Calculated properties

DFT (PBEsol) run on tetragonal ZrMnPt₂ (space group P4/mmm, #123) finished: bulk elastic modulus = 209 GPa
r2SCAN meta-GGA run on cubic B₄As₃N (space group P-43m, #215) finished: bulk elastic modulus = 169 GPa
HSE06 hybrid DFT run on Ni2PdIn2 (space group P3m1) finished: bulk elastic modulus = 116 GPa
EAM (force field) run on cubic Ni₇Ag (space group Fm-3m, #225) finished: bulk elastic modulus = 144 GPa